At the r2SCAN meta-GGA level, LaPtBr in No. 164 shows a bulk modulus B of 18 GPa. At the r2SCAN meta-GGA level, the L10 iron palladium(100) surface in No. 123 shows an E$_{surf}$ of 1.94 J/m^2. According to r²SCAN+DMFT at 600 K with a fixed double counting, HoFeRu in No. 74 has a change in resistivity ρ on lowering the assumed scattering rate from Γ to Γ/10 of 19 % and a κ$_{el}$ (DMFT, PM phase, T = 600 K) of 15.4 W/m-K. According to Ziman's formula (on r²SCAN's electron-phonon coupling, with PBEsol's spin-orbit correction), Th$_2$Ge$_3$Sb in No. 38 (spin-orbit: if heavy) has a r2SCAN phonon-limited temperature coefficient of resistivity α at room temperature with any correction for spin-orbit coupling of 0.352 % per K. According to r²SCAN+U, hexagonal FeInO$_3$ has an absolute ratio of negative- to positive-Grüneisen mode contributions to thermal expansion at room temperature, calculated with r²SCAN+U of 0.00 %, a fully quasiharmonic direction-averaged coefficient of linear thermal expansion at room temperature (r²SCAN+U) of 6.0 ppm/°C, a maximum eigenvalue of the thermal expansion tensor at room temperature calculated with r²SCAN+U of 6.4 ppm/°C, a r2SCAN+U minimum linear CTE over all directions at room temperature of 4.7 ppm/°C and a thermal expansion coefficient along the axis of lowest expansion at room temperature (r2SCAN+U) of 4.7 ppm/°C. At the r2SCAN meta-GGA level, W2C in Pbcn shows an E$_f$ of 0.00 eV/atom. Experiment gives W2C (phase not stated) a formation enthalpy of -6.3 kcal/mol, or -0.0911 eV/atom (298 K, combustion calorimetry). At the HSEsol level, GeTe$_3$ in No. 25 shows an atomic volume of 29.1 Å³ per atom. At the PBEsol, with HSE06's band energies level, BaCdPF in No. 129 shows a share of electron resistivity from LA and TA phonon scattering (nearest 5%) of 5 %, an electron momentum relaxation time of 16 fs, a μ$_e$ (best axis, full e–ph matrix elements) of 130 cm²/Vs, a magnitude of the Seebeck coefficient at an electron concentration of 10¹⁸ cm⁻³ in that model of 330 μV K⁻¹, a m*$_{DOS}$ (electrons, HSE06 bands) of 0.38 m_e and a μ$_e$ ⊥ c (tetragonal, trigonal or hexagonal) of 130 cm²/Vs. At the r2SCAN meta-GGA level, fluoborite (Mg$_3$(BO$_3$)F$_3$) shows an electronic part of the relative permittivity at the r²SCAN level of 2.27. According to HSE06 hybrid DFT, MgMnTe$_2$ in No. 115 (temperature: 300) (remark: without scattering by spins) has a phonon thermal conductivity in the direction of highest conductivity at room temperature from HSE06 Boltzmann transport calculations of 12.88 W/m-K, an average isotopically pure lattice thermal conductivity at room temperature (BTE, HSE06) of 12.55 W/m-K, a BTE-calculated a-axis lattice thermal conductivity κ$_L$ at room temperature at the HSE06 level of 11.83 W/m-K, a lattice thermal conductivity κ$_b$ at room temperature from HSE06 BTE calculations of 11.83 W/m-K and a lattice thermal conductivity along the c axis at room temperature (BTE, HSE06) of 12.88 W/m-K. At the r2SCAN meta-GGA level, the A15 V$_3$Ir(111) surface shows an electron work function of 4.05 eV. At the Boltzmann equation in the hybrid HSE06, with Ge's mass set to 28.1 level, beta-germanium(IV) nitride in No. 176 (temperature: 300, mass of: Ge, mass: 28.1) shows a relative coherence contribution to the lattice thermal conductivity at room temperature (BTE, HSE06, mass of one element modified) of 0.34 %, a four-phonon scattering fraction for heat-carrying phonons at room temperature (BTE, HSE06, one element's mass changed) of 5.5 %, a MFP above which phonons carry half of the heat at room temperature (HSE06 Boltzmann transport, mass of one element altered) of 146.0 nm, an a-axis lattice thermal conductivity at room temperature (BTE, HSE06, atomic mass of one element modified) of 56.65 W/m-K, a lattice thermal conductivity along the b axis at room temperature from the Boltzmann transport equation in HSE06 with the atomic mass of one element changed of 56.65 W/m-K and a c-axis lattice thermal conductivity κ$_l$ at room temperature from Boltzmann transport with the HSE06 hybrid functional and a modified mass for one element of 146.28 W/m-K.